BaCr$_2$RuO$_6$ (space group P312)
functional: r2SCAN+U
density: 5.63 g cm⁻³
energy above the convex hull of competing phases: 334 meV/atom

La$_2$CoSb$_4$ (space group P-4m2)
functional: r2SCAN
density: 6.96 g cm⁻³
energy above the convex hull of competing phases: 80 meV/atom
cohesive energy: 4.10 eV per atom
total density of states (TDOS) at E$_F$: 0.45 per eV per atom

AgNbS$_2$ (space group P6$_3$mc)
functional: r2SCAN+rVV10
density: 6.11 g cm⁻³
cohesive energy: 4.95 eV per atom
total density of states (TDOS) at E$_F$: 0.025 per eV per atom

NiFeHTeO$_6$ (space group P2$_1$)
functional: r2SCAN+U
density: 5.63 g cm⁻³
energy above the convex hull of competing phases: 38 meV/atom

Mn$_3$MoN$_4$ (space group Pmn2$_1$)
functional: r2SCAN
density: 5.27 g cm⁻³
energy above the convex hull of competing phases: 32 meV/atom
cohesive energy: 4.89 eV per atom

Nb3GaGe (space group Pmc21)
functional: r2SCAN
density: 8.37 g cm⁻³
energy above the convex hull of competing phases: -5 meV/atom
cohesive energy: 5.71 eV per atom
total density of states (TDOS) at E$_F$: 0.33 per eV per atom

ordered Ga$_{0.5}$Al$_{0.5}$Te$_{0.5}$S$_{0.5}$ (space group P6$_3$mc)
functional: r2SCAN+rVV10
density: 4.11 g cm⁻³
energy above the convex hull of competing phases: 103 meV/atom
cohesive energy: 3.72 eV per atom

Sr$_2$MgZn$_2$O$_5$ (space group C2/m)
functional: r2SCAN
density: 5.40 g cm⁻³
cohesive energy: 4.66 eV per atom